We ran PBEsol on the band of the C-C stretch of CH3 bonded to C (mixed with the N-C stretch of CH3 bonded to N; the higher in wavenumber of 2 such; one mode per cell) at the reacting site before the step (O)2Hf(NEtMe)2* + H2O → (O)2Hf(NEtMe)(OH)* + HNEtMe (earlier: Hf(NEtMe)4 binds at O-H and loses NEtMe as HNEtMe, then the grafted group loses NEtMe as HNEtMe to another O-H) on amorphous SiO₂ with 4.1 OH/nm² (1.5 nm² cell) (remark: such values missed their lab check in r2SCAN+rVV10; one small patch, and a learned potential made the glass) and found that its band position (harmonic approximation) is 1031 cm-1.
We ran PBEsol on the band of the C-C stretch of CH bonded to two C, Pt and Ru (mixed with the bend of CH bonded to two C, Pt and Ru; the lower in wavenumber of 2 such; 2 modes per cell) at the reacting site after the step Pt(MeCp)Me3 → C9H15Pt* + H* (Pt(MeCp)Me3 dissociates at a C-H bond of the ring's methyl) on bare Ru(0001) (1.0 nm² cell) (remark: such values missed their lab check in r2SCAN+rVV10; the product may have lower forms) and found that its intensity-weighted band center in the harmonic approximation is 926 cm-1.